According to r²SCAN+rVV10, a wurtzite-type Al0.67Sc0.33N(0001) capacitor with Ti-terminated TiN(111) electrodes at zero bias (8 cation planes thick, ordered alloy with zigzag chains of the rarer cation, rock-salt TiN strained to fit the film, abrupt single-domain model, polarized from bottom to top, with one added H atom in the bottom electrode, one per 55 Å², neutral cell) (remark: not checked against measurements; the electrode is strained by up to 5.6%) has a dNN(H–Ti) for the added H, after relaxation of 1.65 Å and a dNN(H–N) for the added H, after relaxation of 1.92 Å.